First-principles data

When an isolated system of one neutral iron atom and one neutral rubidium atom (lowest state found, E(AB) − E(A) − E(B)) is calculated with scalar-relativistic MP2 (remark: not checked against measurements; less sure, as one determinant describes the pair poorly; far from CCSD(T), as second order isn't enough), the pair interaction energy at an interatomic distance of 1.5 Å is 11.19 eV and the pair interaction energy at an interatomic distance of 1.6 Å is 7.061 eV. We ran scalar-relativistic CCSD(T) on an isolated system of one neutral neon atom and one neutral technetium atom (lowest state found, E(AB) − E(A) − E(B)) (remark: not checked against measurements) and found that its pair interaction energy at an interatomic distance of 0.3 Å is 3283.9 eV, its pair interaction energy at an interatomic distance of 0.35 Å is 2242.7 eV, its pair interaction energy at an interatomic distance of 0.4 Å is 1598.0 eV, its pair interaction energy at an interatomic distance of 0.45 Å is 1172.9 eV, its pair interaction energy at an interatomic distance of 0.5 Å is 867.9 eV and its pair interaction energy at an interatomic distance of 0.6 Å is 473.0 eV. We ran scalar-relativistic Hartree-Fock on an isolated system of one neutral xenon atom and one neutral lanthanum atom (lowest state found, E(AB) − E(A) − E(B)) (remark: not checked against measurements) and found that its pair interaction energy at an interatomic distance of 2.4 Å is 4.896 eV, its pair interaction energy at an interatomic distance of 2.6 Å is 2.715 eV, its pair interaction energy at an interatomic distance of 2.8 Å is 1.507 eV, its pair interaction energy at an interatomic distance of 3 Å is 0.856 eV, its pair interaction energy at an interatomic distance of 3.25 Å is 0.451 eV and its pair interaction energy at an interatomic distance of 3.5 Å is 0.264 eV. When an isolated system of one neutral sodium atom and one neutral silicon atom (lowest state found, E(AB) − E(A) − E(B)) is calculated with scalar-relativistic MP2 (remark: not checked against measurements), the pair interaction energy at an interatomic distance of 2.4 Å is -1.227 eV.